First-principles data

When an O atom (neighbours In at 2.16 Å (which has 6 O), In at 2.16 Å (6 O), In at 2.18 Å (5 O), In at 2.32 Å (6 O)) in amorphous ternary oxide containing indium and zinc in a mole ratio of 1 to 3 (pristine, quenched model 1) is calculated with r2SCAN ΔSCF (remark: not checked against measurements; a learned potential made the glass), the O 1s core-level binding energy shift relative to the O average in the defect-free film is -0.23 eV.

We ran rev-vdW-DF2 on the reaction CH3C(CH2)(CH3)N* → CH3C(CH2)CH3* + N* on Si-terminated tetragonal WSi2(112) (remark: not checked against measurements) and found that its reaction energy E_rxn, non-interacting separate adsorbates is 0.11 eV.

We ran ωB97M-V//r2SCAN+rVV10 on the reaction O-H* + Hf(NMe2)4 → O-Hf(NMe2)3* + HNMe2 (Hf(NMe2)4 = tetrakis(dimethylamido)hafnium) at a full inhibitor layer of bis(dimethylamino)dimethylsilane (bound by SiMe2(NMe2)2 + H* → SiC4H12N* + C2H7N; 0.7 per nm²) on methylated a-SiO2 (SiOCH model) with 2.8 Si-CH3 and 1.4 OH per nm² (simulation cell cross-section 1.45 nm²) (remark: not checked against measurements; one patch of a glass that a learned potential made; the slab may have a lower form) and found that its energy change of reaction from isolated reactants to adsorbed products is -1.83 eV and its reaction energy including product desorption, relative to the separated reactants is -0.96 eV.

When the electron-attachment-induced fragmentation of vapor-phase TaCl2Br into TaClBr⁻ and neutral Cl is calculated with B2GP-PLYP-D3(BJ)//ωB97X-D3(BJ) (remark: not checked against measurements; a ground state's spin is unsure), the thermodynamic energy threshold E_thr at 0 K is 3.17 eV.